First-principles data

1. Ga3PAsSb [Imm2], (010) surface, 6.1 Å film: PBEsol surface energy 0.69 J/m2
2. hafnium titanium carbide Hf$_3$TiC$_4$ [Cmmm, #65]: PET-OMAD-S (machine-learned potential) bulk modulus 234 GPa
3. intermetallic IrCuAl$_3$ (11$\bar{2}$0) surface [P3m1, #156], t$_{film}$ = 8.4 Å: revPBE (remark: doubtful: it includes the strain energy of another functional's geometry) surface energy 1.53 J/m2
4. C40 CrSi2 [P6222], neutral Si vacancy, 27-atom cell, Si-rich: SevenNet-0 (machine-learned potential) formation energy 0.80 eV
5. hafnium molybdenum silicide HfMoSi [Pnma, #62], (010) face, t$_{film}$ = 3.5 Å: PBEsol work function 3.97 eV
6. intermetallic CdZn$_5$ [P$\bar{6}$m2, #187]: PBEsol density of states within about 0.4 eV of the Fermi level 0.275 states/eV per atom
7. intermetallic ThRu$_2$ [I4$_1$/amd, #141], $\mathrm{Ru_{Th}}^{0}$, biaxial ε$_∥$ = +1% on (001), 24 atoms/cell: r2SCAN density of states within about 0.4 eV of the Fermi level 1.124 states/eV per atom
8. NSc$_3$Te$_3$ [P$\bar{6}$2m, #189], $\mathrm{C_{N}}$, 1 out of 4: PET-OMat-S (machine-learned potential) substitution energy 3.65 eV